Simulation summary

## monoclinic HfO2 [P21/c], N on O's site next to interstitial Cu, in its lowest form at each charge
r²SCAN results
remark: not checked against measurements
lowest principal value of the defect elastic dipole, q = +2, Fermi energy at the valence-band maximum (expansion positive): 2.8 eV
middle of the three eigenvalues of the elastic dipole P, charge state q = +2, Fermi level pinned at the VBM, P > 0 for expansion: 9.8 eV
P_max(q = +2, EF = E_VBM), largest eigenvalue of the elastic dipole tensor (positive = expansion): 14.8 eV

## underdense amorphous InGaZnO4 of density 5.53 g/cm³, O atom (bonded to 2 In and 1 Ga; 2.83 Å from the defect) at an O vacancy holding two H (charge +2; as one H on metal and a hydroxyl; the missing O was bonded to 3 In and 1 Ga; nearest metals Ga at 1.9 Å, In at 2.3 Å, In at 2.4 Å, In at 2.6 Å and In at 3.5 Å)
r²SCAN results
remark: such values missed their lab check; a learned potential made the glass; includes a lasting rearrangement of the glass; the sign means little, as η is near 1
electric quadrupole coupling constant C_Q of the O-17 nucleus: 4.36 MHz
quadrupolar asymmetry: 0.95

## orthorhombic RhSi [No. 62], 0.2 at.% Si-rich
r2SCAN + dilute-defect thermodynamics results
remark: this method missed its lab check on diffusion in compounds
sum of effective vacancy formation and migration energies for Si vacancy diffusion along b at 300 °C: 4.54 eV
effective activation energy for diffusion via Rh interstitials along the b axis at 300 °C (formation + migration): 5.70 eV
effective activation energy for diffusion via Si interstitials along the b axis at 300 °C (formation + migration): 1.92 eV

## gaseous SnH2(OMe2)⁺, doublet, cation of: (dimethyl ether)dihydridotin
ωB97X-D3(BJ) results
r(Sn-H) (center to ligand): 1.706 Å
d(Sn–O): 2.148 Å
H-Sn-H bond angle: 119 degrees
θ(H–Sn–O): 96 degrees